Ca3S2Se (Immm, No. 71)
functional: r2SCAN
hole mass (harmonic mean over directions): 0.535 m_e
shear modulus (Hill average): 40.46 GPa
Young's modulus (Hill average): 98.45 GPa
Poisson's ratio (Hill average): 0.216
longitudinal speed of sound in a polycrystal: 6.094 km/s

Hf2Zr3Zn (P4/mmm, No. 123)
functional: PBEsol
resistivity at 300 K: 69 μΩ cm

Lu6AlGaN2 (Fm-3m)
functional: HSE06
remark: without LO-TO splitting
top optical phonon: 461 cm⁻¹

Cr8Al3C (P422)
functional: PET-OMat-S (machine-learned potential)
shear modulus (Hill average): 56.52 GPa
Young's modulus (Hill average): 152.1 GPa
elastic constant C11: 232.3 GPa
elastic constant C12: 183.1 GPa
elastic constant C13: 107.1 GPa
elastic constant C33: 231.2 GPa

CuNi4Zn5 (P4/mmm, No. 123)
functional: MACE-MPA-0 (machine-learned potential)
energy of formation: -0.2 eV per atom

CoPt3Al4 (R3, No. 146), under 1.5 GPa pressure
functional: r2SCAN+rVV10
density of states within about 0.2 eV of the Fermi level: 0.577 states/eV per atom

PtNiCu2Al4 (Pmmm, No. 47)
functional: HSE06
remark: doubtful: it includes the strain energy of another functional's geometry
energy of formation: -0.6 eV per atom

NbTiSi4 (C2/m, No. 12)
functional: PBEsol
volume: 14 Å³ per atom